Computed values

r²SCAN on HSE06 geometries predicts that an O vacancy defect in baddeleyite-type hafnium dioxide (net charge +1, electron spin 1/2, host O site with 3 bonds to Hf averaging 2.08 Å, symmetry close to C1) has a spin population summed over all Hf atoms of 0.65 electrons and a spin population summed over all O atoms of 0.35 electrons.
ωB97M-V//ωB97X-D3(BJ) gives the gas-phase dissociation SnH2(NMe2)2⁺ → SnH(NMe2)2⁺ + H (remark: not checked against measurements) a reaction energy for dissociation at 0 K of 2.09 eV.
r²SCAN on rescaled PBEsol geometries gives a free-standing 1.18 nm thick (100) film of platinum (Pt) (Fm-3m) (6-layer slab at 300 K, current in the [011] direction) (remark: not checked against measurements) a ballistic conductance normalised to width of 23.3 G₀/nm, a Sharvin conductance per unit area of 1.53 ×10¹⁵ S/m², a ballistic conductance per area normalized to the bulk value of 0.751 and a conductivity relative to bulk at the same constant relaxation time of 0.512.
HSE06 on r²SCAN geometries predicts that a Ga atom (bonded to 4 O; 3.85 Å from the defect) at an O vacancy (charge +2; the missing O was bonded to 2 In and 1 Ga; nearest metals In at 2.1 Å, In at 2.3 Å, Ga at 2.7 Å, Ga at 3.3 Å and Ga at 3.9 Å) in low-density amorphous InGaZnO4 (4.75 g/cm³) (remark: such values missed their lab check; a learned potential made the glass) has a ⁷¹Ga QCC (C_Q) of -28.4 MHz.